## LaPtSbO6 (P312)
r²SCAN results
elastic shear modulus: 54 GPa
Young modulus: 145 GPa

## Hf15AgSi16 (Cm)
r²SCAN results
elastic shear modulus: 87 GPa
Young modulus: 219 GPa

## Ni21Lu2B6 (Fm-3m)
r²SCAN results
elastic shear modulus: 88 GPa
Young modulus: 234 GPa

## Fe4CoBi5O15 (R3c)
r²SCAN results
elastic shear modulus: 47 GPa
Young modulus: 124 GPa

## Ga3SiCN3 (Pm)
r²SCAN+rVV10 results
elastic shear modulus: 132 GPa
Young modulus: 328 GPa

## Nb3N (Pnma)
r²SCAN results
elastic shear modulus: 99 GPa
Young modulus: 256 GPa

## Nb8Ta7HfC16 (P-1)
r²SCAN results
elastic shear modulus: 222 GPa
Young modulus: 541 GPa

## GaNb3 (P42/n)
r²SCAN results
elastic shear modulus: 53 GPa
Young modulus: 145 GPa

## Ta2As4O11 (P-1)
r²SCAN results
elastic shear modulus: 32 GPa
Young modulus: 73 GPa

## ZrLaSb (P4/nmm)
r²SCAN results
elastic shear modulus: 37 GPa
Young modulus: 95 GPa

## Sn2Cu5Te7 (C2)
r²SCAN+rVV10 results
elastic shear modulus: 21 GPa
Young modulus: 57 GPa

## CrRh7 (Fm-3m)
r²SCAN results
elastic shear modulus: 152 GPa
Young modulus: 382 GPa